When an O atom (bonded to 1 In and 2 Ga at 1.83 to 2.15 Å) in low-density a-InGaZnO4 model with ρ = 4.75 g·cm⁻³ (defect-free, melt-quenched sample 8) is calculated with HSE06 on r2SCAN geometries (remark: such values missed their lab check; a learned potential made the glass), the ¹⁷O QCC (C_Q) is 5.04 MHz.